Calculations on non-crystalline germanium-arsenic-selenium (25 at.% Ge, 32 at.% As and 43 at.% Se) with r2SCAN+rVV10 (remark: a learned potential made the glass) yield a density of 4.555 g/cm³, a Young's modulus of 24.0 GPa, a mean coordination of 2.83, a mean bond length of 2.437 Å and a formation energy of -0.0744 eV/atom.

With r2SCAN with HSE06's shift, we obtain for non-crystalline Hf<sub>18.5</sub>Al<sub>7.3</sub>Y<sub>5.4</sub>La<sub>5.1</sub>O<sub>63.7</sub> (remark: a learned potential made the glass) a calculated Tauc gap of 5.63 eV and a refractive index at 633 nm of 1.995.

Calculations on amorphous Fe71Hf11Ni11Co7 with r2SCAN (remark: a learned potential made the glass) yield a density of 9.073 g/cm³, a mean coordination of 12.6, a mean bond length of 2.631 Å and a formation energy of 0.0268 eV/atom.

With r2SCAN, we obtain for non-crystalline Hf<sub>26.9</sub>Al<sub>4.1</sub>Si<sub>3.1</sub>O<sub>66</sub> (remark: a learned potential made the glass) a static dielectric constant of 16.6.

With r2SCAN, we obtain for non-crystalline Pb<sub>19.8</sub>Ti<sub>10.3</sub>La<sub>5.5</sub>W<sub>4</sub>O<sub>60.5</sub> (remark: a learned potential made the glass) a static dielectric constant of 21.3.

Calculations on amorphous Si at 2.262 g/cm³ with r2SCAN+rVV10 (remark: a learned potential made the glass) yield a Young's modulus of 120 GPa, a mean coordination of 3.97, a mean bond length of 2.364 Å, a formation energy of 0.240 eV/atom and a pressure of -1.1 GPa.

Calculations on non-crystalline Sn<sub>19.2</sub>In<sub>13.7</sub>Zn<sub>4.1</sub>O<sub>63</sub> with r2SCAN (remark: a learned potential made the glass) yield a static dielectric constant of 13.9.

Calculations on amorphous La44Ta33Hf17Al6 oxide with r2SCAN+rVV10 (remark: a learned potential made the glass) yield a density of 7.209 g/cm³, a Young's modulus of 93.1 GPa, a mean coordination of the cations of 6.50, a mean bond length of 2.251 Å and a formation energy of -3.52 eV/atom.

With r2SCAN+rVV10, we obtain for amorphous Bi25Ta20Nb19Te36 oxide (remark: a learned potential made the glass) a density of 6.430 g/cm³, a Young's modulus of 56.0 GPa, a mean coordination of the cations of 5.11, a mean bond length of 2.063 Å and a formation energy of -1.99 eV/atom.

With r2SCAN with HSE06's shift, we obtain for non-crystalline Zr<sub>14.2</sub>Ta<sub>10.1</sub>Hf<sub>7.3</sub>O<sub>68.4</sub> (remark: a learned potential made the glass) a calculated Tauc gap of 4.82 eV and a refractive index at 633 nm of 2.138.

With r2SCAN, we obtain for amorphous cobalt-yttrium-boron (80 at.% Co, 7 at.% Y and 13 at.% B) (remark: a learned potential made the glass) a density of 7.978 g/cm³, a mean coordination of 11.9, a mean bond length of 2.509 Å and a formation energy of 0.0241 eV/atom.

With r2SCAN, we obtain for non-crystalline Hf<sub>28.1</sub>Al<sub>9.4</sub>O<sub>46.9</sub>N<sub>15.6</sub> (remark: a learned potential made the glass) a static dielectric constant of 19.5.

Calculations on amorphous Al52Si40Sr8 oxide with r2SCAN (remark: a learned potential made the glass) yield a formation energy of -3.055 eV/atom.

With r2SCAN with HSE06's shift, we obtain for non-crystalline indium-arsenic-selenium-sulfur (17 at.% In, 22 at.% As, 12 at.% Se and 49 at.% S) (remark: a learned potential made the glass) a refractive index at 1550 nm of 2.559.

Calculations on amorphous Zr47Al31Hf11Y11 oxide with r2SCAN with HSE06's shift (remark: a learned potential made the glass) yield a calculated Tauc gap of 5.41 eV and a refractive index at 633 nm of 2.015.

Calculations on amorphous Hf82Zr18 oxynitride with 18% N with r2SCAN (remark: a learned potential made the glass) yield a static dielectric constant of 20.3.